Simulation summary

Crystal  Symmetry  System  experiment  Functional  Result
InGaAlAs3  Imm2  -  -  SCAN  ΔEf -0.4 eV atom⁻¹
Sc3Ge2N3O4  #119  -  -  DFT (LDA)  calculated minimum direct band gap 2.088 eV
W2NbCN2  #6  constrained to the Ta2NbCN2 lattice  -  DFT (r2SCAN)  N(E) within ~0.2 eV of EF 0.332 states/eV per atom
OsFe3B8  #38  constrained to the OsRu3B8 lattice  -  DFT (PBE)  calculated band gap 0.0 eV
Co2NiSi6  #164  -3.6% biaxial strain parallel to (0001)  -  GFN1-xTB (tight binding)  strain energy per atom 23.75 meV/atom; mean in-plane stress (negative in compression) -4.725 GPa
TiSiO4  #65  -  -  rigid-ion Morse (force field)  G_Hill 128.7 GPa; VRH-averaged elastic modulus E 332.8 GPa; VRH Poisson's ratio 0.293; polycrystalline longitudinal sound velocity 10.31 km/s; shear sound speed (polycrystalline) 5.579 km/s; Debye temperature from elastic wave velocities 879.3 K
ordered Hf0.5Ti0.5S2  #10  +1.5% shear, axes [010] and [001]  -  hybrid DFT (HSE06)  calculated minimum direct band gap 1.023 eV
Nb2TiVO8  #47  -  -  MACE-MPA-0 (machine-learned potential)  G_Hill 70.51 GPa; VRH-averaged elastic modulus E 189.0 GPa
Sn2C  #74  -  -  DFT (PBEsol)  atomic volume 20 Å³/atom
2H-SiC  -  -2% biaxial strain parallel to (0001)  unstrained SiC (2H, P63mc): band gap = 3.33 eV (indirect, exciton gap)  HSE06@PBE  calculated band gap 2.9 eV
Ag2Mn2Si2O7  #40  -  -  PBE+U  magnetization M 0.0 μB per atom
Ti2RuSeS2  #5  -  -  DFT (PBE)  atomic volume 16 Å³/atom
Ba3HfZr2O9  Cmmm  +3% biaxial strain in the (001) plane, other dimensions held  -  DFT (PBEsol)  electron effective mass 0.50 mₑ
SnGe2Se3  #12  +2.25% biaxial strain parallel to (010)  -  hybrid DFT (HSE06)  calculated band gap 0.0 eV
GaBiO4  #152  (0001) biaxial strain, ε∥ = +3%, ε⊥ = 0  -  DFT (PBE)  electron effective mass 0.45 mₑ
In7Ga  Cmmm  -0.75% uniaxial strain along [100]  -  DFT (PBE)  atomic volume 26 Å³/atom
Hf3V2Se10  #164  -  -  DFT (LDA)  calculated band gap 0.0 eV
FeGeSi  #46  AFM, alternating (001) planes  -  DFT (LDA)  N(E) within ~0.4 eV of EF 0.510 states/eV per atom; maximum atom-resolved spin moment 1.072 Bohr magnetons
SnGeSiO6  P2  -  -  rigid-ion Morse (force field)  atomic volume 18 Å³/atom
TiWRu2  P4/mmm  +3% biaxial strain in the (001) plane  -  DFT (PBE)  N(E) within ~0.2 eV of EF 0.854 states/eV per atom; Fermi velocity averaged over the Fermi surface 3.471 10⁵ m/s
Li4CoZnIn2  #160  +0.8% biaxial strain parallel to (10-10)  -  CHGNet 0.3.0 (machine-learned potential)  strain energy per atom 0.336 meV/atom; mean in-plane stress (negative in compression) 0.423 GPa
Ta3W3C2N  #143  -  -  SevenNet-l3i5 (machine-learned potential)  G_Hill 77.11 GPa; VRH-averaged elastic modulus E 209.4 GPa; elastic tensor component C11 330.1 GPa; elastic tensor component C12 194.2 GPa; elastic tensor component C13 207.9 GPa; elastic tensor component C33 331.1 GPa
HfSSe  #156  -  -  PBE+D3(BJ)  atomic volume 23 Å³/atom
MgCd2MnS4  Pm  +5.4% shear strain between [100] and [001]  -  DFT (r2SCAN)  maximum atom-resolved spin moment 4.243 Bohr magnetons